Ba3LaCu8P15 in #15 (temperature: 300) was studied in r²SCAN, where its four-phonon scattering fraction for heat-carrying modes at room temperature from the Boltzmann transport equation with r2SCAN equals 4 % and its κ-weighted median phonon MFP (r2SCAN, BTE, 300 K) equals 108.5 nm.

Within r²SCAN, iridarsenite (iridium diarsenide) in #14 (temperature: 300) is found to have a four-phonon scattering fraction for heat-carrying modes at room temperature from the Boltzmann transport equation with r2SCAN of 2 % and a κ-weighted median phonon MFP (r2SCAN, BTE, 300 K) of 132.1 nm.

Ba2InGaO5 in #74 was studied in r²SCAN, where its four-phonon scattering fraction for heat-carrying modes at room temperature from the Boltzmann transport equation with r2SCAN equals 22 %.

Within r²SCAN, Pb2TeO5 in #15 (temperature: 300) is found to have a four-phonon scattering fraction for heat-carrying modes at room temperature from the Boltzmann transport equation with r2SCAN of 16 % and a κ-weighted median phonon MFP (r2SCAN, BTE, 300 K) of 4.4 nm.

BaB8O6 in C2/m (temperature: 300) was studied in r²SCAN, where its four-phonon scattering fraction for heat-carrying modes at room temperature from the Boltzmann transport equation with r2SCAN equals 20 % and its κ-weighted median phonon MFP (r2SCAN, BTE, 300 K) equals 7.7 nm.

aluminate sodalite Cd4Al6O12Te (temperature: 300) was studied in r²SCAN, where its four-phonon scattering fraction for heat-carrying modes at room temperature from the Boltzmann transport equation with r2SCAN equals 7 %.

Within r²SCAN, Na2Zn2O3 in #14 is found to have a four-phonon scattering fraction for heat-carrying modes at room temperature from the Boltzmann transport equation with r2SCAN of 25 %.

KNa2AgO2 in #58 was studied in r²SCAN, where its four-phonon scattering fraction for heat-carrying modes at room temperature from the Boltzmann transport equation with r2SCAN equals 9 %.